First-principles data

We ran r2SCAN ΔSCF on r2SCAN+rVV10 geometries on a surface Al atom (bonded to F and 3 O; 1.6 Å below the adsorbate-free surface's top heavy atom) beside intact adsorbed HF on a-Al<sub>2</sub>O<sub>3</sub> (7.2 F/nm²) (surface coverage 0.90 nm⁻²) (remark: its lab check passed, but had no case like this; one small patch, and a learned potential made the glass; the surface is metastable, as it has a lower form; at best metastable, as a reacted form is lower; a bond of the surface opens) and found that its Al 2p3/2 BE shift from the substrate signal is -0.13 eV, its Al 2p3/2 core-level shift excluding final-state screening, relative to the same line of the substrate is -0.59 eV and its core-hole screening contribution to the Al 2p3/2 BE shift relative to the substrate signal is 0.46 eV.